gas-phase ion-pair formation e⁻ + BMe2(OiPr) → BMe(OiPr)⁺ + CH3⁻ + e⁻ / ωB97M-V//ωB97X-D3(BJ) (remark: not checked against measurements) / thermochemical threshold energy at 0 K: 9.66 eV
gas-phase ion-pair dissociation e⁻ + NOI → NI⁺ + O⁻ + e⁻ / ωB97M-V//ωB97X-D3(BJ) (remark: not checked against measurements; spin-contaminated) / thermochemical threshold energy at 0 K: 13.79 eV
gas-phase reaction e + AsF3 → AsF2 + F⁺ + 2e / ωB97M-V//ωB97X-D3(BJ) (remark: not checked against measurements) / thermochemical threshold energy at 0 K: 22.39 eV
H-loss channel forming AsI⁻ in DEA to gaseous AsHI / r2SCAN-D4//ωB97X-D3(BJ) (remark: not checked against measurements) / thermochemical threshold energy at 0 K: 1.30 eV